Calculated properties

1. substitutional W at the Ti site 3.1 Å below the Si/Ti-terminated TiSi(210) surface, axes b < c < a: r2SCAN+rVV10 on rescaled rev-vdW-DF2 geometries (remark: the same calculation in rev-vdW-DF2 missed its lab check on pure metals) reaction energy ΔE for host + W(s) → W-substituted host + Ti(s) 1.33 eV, segregation energy ΔE_seg referenced to a like site 5.1 Å beneath the surface (negative values favour this site) -0.12 eV
2. Ga on Ta's site in amorphous Ta50C25N25, mean over sites: RPBE on r2SCAN geometries (remark: not checked against measurements; a learned potential made the glass) E_sub (vs. bulk Ga and bulk Ta) 2.14 eV
3. Si-terminated ZrSi2(021) with one Zr atom 4.6 Å below the surface replaced by Pt, axes c < a < b, Pt relaxes off the site: r2SCAN+rVV10 on rescaled rev-vdW-DF2 geometries (remark: the same calculation in rev-vdW-DF2 missed its lab check on pure metals) reaction energy ΔE for host + Pt(s) → Pt-substituted host + Zr(s) 2.89 eV
4. Br in place of one Mo atom 4.6 Å below the Mo/Si-terminated tetragonal MoSi2(110) surface, Br relaxes off the site: r2SCAN+rVV10 on rescaled rev-vdW-DF2 geometries (remark: the same calculation in rev-vdW-DF2 missed its lab check on pure metals) Br-for-Mo substitutional energy with μ(Br) = E(HBr, gas) − ½E(H2, gas) and μ(Mo) = E(solid Mo) per atom 8.18 eV